Calculated properties

## MgCd2Zn3Te6 in No. 25, point defect V_Zn (q = 0) (site 3 of 3), supercell size: 24 atoms
GGA-PBEsol results
remark: doubtful
total magnetization of the cell: 0.148 μB
maximum spin magnetic moment on a single atom: 0.037 μB

## Ga8TeSe7 in No. 1, point defect Cl_Se (site 3 of 7), 1/14 substitution
mTASK results
remark: doubtful
total magnetization of the cell: 1 μB
maximum spin magnetic moment on a single atom: 0.192 μB

## LaIrH6 in R-3m, Hf substituting for La, 1 in 4
DSH results
remark: doubtful
total magnetization of the cell: 0.250 μB
maximum spin magnetic moment on a single atom: 0.129 μB

## GdTl9Te6 in No. 87, point defect Cd_Tl (9-fold site), 1/18 substitution
HSE06+SOC results
total magnetization of the cell: 12.99 μB
maximum spin magnetic moment on a single atom: 6.852 μB
largest absolute orbital contribution to an atom's magnetic moment: 0.013 μB

## FeCoNi2B2 in No. 8, point defect Ir_Co, 1/6 substitution
HSE results
remark: doubtful
total magnetization of the cell: 30.14 μB

## wolframite-type scandium tantalate, point defect Ru_Sc, 1/4 substitution
r²SCAN results
total magnetization of the cell: 1 μB
maximum spin magnetic moment on a single atom: 0.708 μB

## Ga2B4As3Sb3 in No. 156, point defect V_As (q = 0) (next to 1 B), supercell size: 36 atoms
HSE results
remark: doubtful
total magnetization of the cell: 1 μB

## Mg2SiO4 in Fd-3m, Pt substituting for Mg, 1 in 16
PBEsol+SOC results
total magnetization of the cell: 1.968 μB
maximum spin magnetic moment on a single atom: 1.223 μB
largest absolute orbital contribution to an atom's magnetic moment: 0.471 μB

## PtBr2I2 in No. 2, point defect V_I (q = 0) (site 1 of 2), supercell size: 30 atoms
HSE06+D3(BJ) results
total magnetization of the cell: 1 μB
maximum spin magnetic moment on a single atom: 0.344 μB

## Sr3LaFe4O12 in No. 229, point defect N_i (q = 0), supercell size: 40 atoms
r²SCAN results
remark: doubtful
total magnetization of the cell: 30.44 μB

## TlAlI4 in No. 14, point defect Se_I (site 1 of 4), 1/16 substitution
r²SCAN results
total magnetization of the cell: 1 μB
maximum spin magnetic moment on a single atom: 0.378 μB

## CrGaB2O6 in R-3, neutral B vacancy, 40-atom cell
GGA-PBEsol results
total magnetization of the cell: 9.001 μB
maximum spin magnetic moment on a single atom: 2.747 μB